Computed values

formula, space group, functional, result
Ti4CNS2, P-3m1, r²SCAN, free-carrier plasma energy without interband screening 3.75 eV; unscreened plasma energy (minimum over polarisation directions) 3.33 eV; energy of the lowest-lying plasmon 21.92 eV; −ε1/ε2 at 633 nm 0.00; solar energy absorption of an opaque layer 45 %; T_lum (film thickness 10 nm) 33 %
ZrRhAl, Pnma, r²SCAN, free-carrier plasma energy without interband screening 3.45 eV; unscreened plasma energy (minimum over polarisation directions) 2.72 eV; energy of the lowest-lying plasmon 16.13 eV; solar energy absorption of an opaque layer 42 %; T_lum (film thickness 10 nm) 22 %; width of the hyperbolic frequency range 0.00 eV